| Crystal | Case | Functional | Remark | Quadrupole coupling C_Q of ⁷¹Ga [MHz] |
|---|---|---|---|---|
| InGaZnO4 quenched into the amorphous state at 270 K ps⁻¹ | Ga atom (bonded to 4 O; 3.90 Å from the defect) at interstitial H (charge -1; as a hydroxyl; nearest metals In at 2.6 Å, In at 2.7 Å, Ga at 2.8 Å, In at 2.8 Å and In at 3.0 Å) | LAK on r2SCAN geometries | such values missed their lab check; a learned potential made the glass; metals trap two of the electrons, and in HSE06 such forms are almost never as stable as charge +1; includes a lasting rearrangement of the glass | 14.7 |